Compound & Symmetry & Case & Theory & Result \\
\hline
tetragonal NpOS & P4/nmm & face: (0 0 1) & PET-OMat, on slabs that it relaxed and DFT didn't & Wulff-averaged surface energy from slabs optimized solely with a machine-learned force field 0.56 J/m2; Wulff area fraction of the predominant crystal form, from slabs optimized solely with a machine-learned interatomic potential 51 %; flatness of the equilibrium crystal shape from slabs relaxed only with a machine-learned interatomic potential 2.15; equilibrium morphology elongation from slabs optimized solely with a machine-learned force field 1; ECS sphericity from surface slabs optimised with an ML potential alone 0.81; {001} area fraction of the Wulff shape (slabs relaxed by MLIP only) 51 % \\
B2 YZn & - & - & PET-OMat, on slabs that it relaxed and DFT didn't & Wulff-averaged surface energy from slabs optimized solely with a machine-learned force field 0.90 J/m2; Wulff area fraction of the predominant crystal form, from slabs optimized solely with a machine-learned interatomic potential 93 %; flatness of the equilibrium crystal shape from slabs relaxed only with a machine-learned interatomic potential 1; equilibrium morphology elongation from slabs optimized solely with a machine-learned force field 1; ECS sphericity from surface slabs optimised with an ML potential alone 0.92 \\
rhombohedral NaTa(BO$_3$)$_2$ & R$\bar{3}$ & - & PET-OMat, on slabs that it relaxed and DFT didn't & Wulff-averaged surface energy from slabs optimized solely with a machine-learned force field 0.57 J/m2; Wulff area fraction of the predominant crystal form, from slabs optimized solely with a machine-learned interatomic potential 53 %; flatness of the equilibrium crystal shape from slabs relaxed only with a machine-learned interatomic potential 2.74; equilibrium morphology elongation from slabs optimized solely with a machine-learned force field 1; ECS sphericity from surface slabs optimised with an ML potential alone 0.77 \\
trigonal K$_2$Si$_4$O$_9$ & P$\bar{3}$ & face: (0 0 1) & PET-OMat, on slabs that it relaxed and DFT didn't & Wulff-averaged surface energy from slabs optimized solely with a machine-learned force field 0.46 J/m2; Wulff area fraction of the predominant crystal form, from slabs optimized solely with a machine-learned interatomic potential 68 %; flatness of the equilibrium crystal shape from slabs relaxed only with a machine-learned interatomic potential 3.99; equilibrium morphology elongation from slabs optimized solely with a machine-learned force field 1; ECS sphericity from surface slabs optimised with an ML potential alone 0.67; {001} area fraction of the Wulff shape (slabs relaxed by MLIP only) 68 % \\